First-principles data

* CoTa2O7 (C2/m): r2SCAN+U+rVV10 theoretical density 7.06 g/cm3, energy above the convex hull of competing phases 70 meV per atom
* CuMgNiCoSe4 (P3m1): r2SCAN+rVV10 V/N 18 Å³ per atom
* nickel gallium aluminum sulfide NiGaAlS4 (P4_122): r2SCAN+rVV10 magnetic moment per atom 0.0 μB/atom
* NiTiMoO6 (Pbcn): r2SCAN+U (remark: the magnetic order is undecided) largest site-resolved magnetic moment 1.67 μ_B, μ0M 0.00 T, energetic preference for ferromagnetism over the lowest-lying alternative ordering 0.0 meV per magnetic atom
* Nb2NiPd9 intermetallic (I4/mmm): PBEsol theoretical density 11.44 g/cm3, energy above the convex hull of competing phases 51 meV per atom, electronic density of states at the Fermi level N(EF) 0.69 per eV per atom
* magnesium fluosilicate (R-3): HSE06 calculated Eg 10.4 eV
* sodium silver palladium telluride Na3AgPd2Te4 (Pmn2_1): r2SCAN+rVV10 enthalpy of formation -0.6 eV/atom
* TaMn (Pm-3m), (111) surface, no spin: r2SCAN surface energy 3.7 J m-2
* silver indium disulfide (I4_1/amd): r2SCAN magnetic moment per atom 0.0 μB/atom
* WNi intermetallic (P4/mmm): r2SCAN theoretical density 15.40 g/cm3, cohesive energy 6.19 eV/atom, electronic density of states at the Fermi level N(EF) 0.821 per eV per atom
* ZnGa2SiS6 (C2), without spin polarization: r2SCAN+rVV10 theoretical density 3.34 g/cm3, cohesive energy 3.94 eV/atom
* lithium cadmium tin germanide Li2CdSnGe (Imma), (011) surface plane: r2SCAN electron work function 3.5 eV